DFT results

Within CCSD(T) with measured sublimation enthalpies, the overall reaction IrH(CO)4 (g) + 2 O2 (g) → Ir (s) + 4 CO2 (g) + 1/2 H2 (g) is found to have a ΔH_298K for the reaction of -9.98 eV.
Within ωB97M-V with measured sublimation enthalpies, the reaction RuOF4(g) + 2 NH3(g) → Ru(s) + N2(g) + H2O(g) + 4 HF(g) (remark: this method missed its lab check) is found to have a ΔH_298K for the reaction of -5.41 eV.
the reaction Mo(N(CH3)2)4(g) + 2 N2H4(g) → Mo(s) + 8 HCN(g) + 12 H2(g) was studied in ωB97M-V with measured sublimation enthalpies (remark: this method missed its lab check), where its ΔH_298K for the reaction equals 8.60 eV.
Within CCSD(T) with measured sublimation enthalpies and rev-vdW-DF2's formation energy of the solid, the reaction Ti(N(CH3)2)4(g) + 2 SiCl4(g) + 2 H2(g) → TiSi2(s) + 4 CH3NCH2(g) + 8 HCl(g) is found to have a ΔH_298K for the reaction of 9.99 eV.
the reaction Rh(EtCp)(chd)(g) → Rh(s) + chd(g) + 7/6 C6H6(g) + H2(g) (chd: 1,3-cyclohexadiene) was studied in ωB97M-V with measured sublimation enthalpies (remark: this method missed its lab check), where its ΔH_298K for the reaction equals -0.21 eV.
the reaction NiCp(NO)(g) + Si2H6(g) → NiSi2(s) + 2 C2H2(g) + CO(g) + 2 H2(g) + NH3(g) was studied in ωB97M-V with measured sublimation enthalpies and rev-vdW-DF2's formation energy of the solid (remark: this method missed its lab check), where its ΔH_298K for the reaction equals -1.20 eV.
Within ωB97M-V with measured sublimation enthalpies, the reaction CoCl2(g) + H2O(g) → Co(s) + 1/2 O2(g) + 2 HCl(g) (remark: this method missed its lab check) is found to have a ΔH_298K for the reaction of 1.52 eV.
the reaction Ru(CO)4(g) + 3 [AlH(CH3)2]2(g) → RuAl6(s) + 4 CO(g) + 3 H2(g) + 12 CH3(g) was studied in ωB97M-V with measured sublimation enthalpies and rev-vdW-DF2's formation energy of the solid (remark: this method missed its lab check), where its ΔH_298K for the reaction equals 21.07 eV.